First-principles data

formula, symmetry, system, method, remark, result
Ag8Hg3Ge4WO16, P1, (1-10) surface, r2SCAN, -, surface formation energy 0.09 J/m²
LiGdCu2Sb2, P-3m1, -, r2SCAN, -, atomic volume 19.8 A^3/atom
VRu4Si3, P4/mmm, (100) surface, RPBE, "on the VRu2Si side of (100), next to Ru and V, at a higher saddle than the lowest, with the bond at 1.24 Å", RPBE transition-state energy for H2 dissociation 0.00 eV
Ge3La5(0001), P63/mcm, -, PBEsol, -, surface formation energy 0.83 J/m²
CsS2Tb, P63/mmc, -, HSE06, 4f levels left out, computed smallest valence-to-conduction band separation at the same k-point 3.73 eV
MgO3Zr, R-3, face: (1 1 0), a search for surface states (r2SCAN), may differ on a face or cut of like energy, computed part of the energy gap Eg taken up by surface states 1.15 eV; computed in-gap extent of occupied surface states above the bulk VBM 1.07 eV; computed band gap narrowing due to unoccupied surface states 0.09 eV
BeHg3S4, I-42m, -, "the study of doping limits (r2SCAN, against HSE06's band edges)", -, n-type pinning energy below the CBM -0.31 eV; p-type doping limit relative to the valence band maximum 0.17 eV
Co2CuSi4, R-3m, ISPIN = 1, r2SCAN, -, heat of formation -0.14 eV atom⁻¹
BLaO3, Pnma, -, r2SCAN+rVV10, -, bulk modulus B0 117 GPa
Ba4HfO6, R-3c, -, HSE06, -, heat of formation -2.93 eV atom⁻¹
Ag2GeSSe2, Cmc21, -, HSE06, -, computed smallest valence-to-conduction band separation at the same k-point 1.35 eV; computed band-gap energy (incl. SOC) 1.05 eV
Ag3CuS2(112), I41/a, -, r2SCAN, perhaps lowered by a distortion, surface formation energy 0.40 J/m²
O7Ti2Zn3, Cmc21, -, r2SCAN, -, mass density 5.49 g/cm^3; energy above the convex hull of competing phases 68 meV per atom; cohesive energy 5.23 eV atom⁻¹
GdNi5, P6/mmm, -, r2SCAN, -, shear modulus 77 GPa; elastic modulus 199 GPa
Bi5CsTe8, C2/m, neutral Bi vacancy, r2SCAN+rVV10, -, total magnetic moment change ΔM upon vacancy formation 1 μB
ScBe5, P6/mmm, (11-21) surface, r2SCAN, -, workfunction 4.39 eV
IrSc3Si3, Pnma, -, r2SCAN, -, mean E_vac for a set of vacancies 2.05 eV
Ni3Rh3Ti2, Pmmm, -, r2SCAN, -, mass density 9.41 g/cm^3; energy above the convex hull of competing phases 5 meV per atom; cohesive energy 5.54 eV atom⁻¹; N(EF) 0.46 per eV per atom
Sb2Sc, I4/mcm, -, r2SCAN, -, total magnetic moment per atom 0.00 μB/atom
KPb15Se16, Im-3m, -, r2SCAN+rVV10, -, computed E_gap 0.00 eV
Hg3Sn2Sr3, Cmcm, compare: mixture, RPBE, -, RPBE equilibrium volume 32.64 A^3/atom; RPBE enthalpy of formation ΔHf at 0 K -0.407 eV atom⁻¹
Ag16Al8B7LuS32, I-4, -, B3LYP, -, total magnetic moment per atom 0.00 μB/atom
CIrV2, P63/mmc, -, r2SCAN, -, bulk modulus B0 293 GPa
Bi3In5(100), I4/mcm, -, RPBE, -, surface formation energy 0.18 J/m²